First-principles data

Crystal  Symmetry  Theory  N(E_F) [per eV per atom]
La3O2Se2  C2/m, no. 12  DFT (r2SCAN)  0.30
LaTiTaIr2  I-4m2, no. 119  DFT (r2SCAN)  0.58
MgMn4S8  R-3m, no. 166  DFT (r2SCAN)  0.23
Sc2TiZnC  P4/mmm, no. 123  DFT (r2SCAN)  0.43
La2YScSb4  P2/m, no. 10  r2SCAN+rVV10  0.11
Pd2CuAg5  Pbam, no. 55  DFT (r2SCAN)  0.31
Ti3VC2As2  P3m1, no. 156  DFT (r2SCAN)  0.59
Li2PdH2  I4/mmm  DFT (r2SCAN)  0.068
Hf3TiZn12  P4/mmm, no. 123  DFT (r2SCAN)  0.56
Fe2CuGa  P4/mmm, no. 123  DFT (r2SCAN)  0.44
SrYMg2Ni8  R3m  DFT (r2SCAN)  0.83
NiPtSi2  P4mm, no. 99  DFT (r2SCAN)  0.24
La8MgNi2Al  Imm2  DFT (r2SCAN)  1.11
Hg2SnI2  Cmmm, no. 65  r2SCAN+rVV10  0.071
Ni6IrZn3  P21/m, no. 11  DFT (r2SCAN)  0.73
LaScAs2  R-3m, no. 166  DFT (r2SCAN)  0.087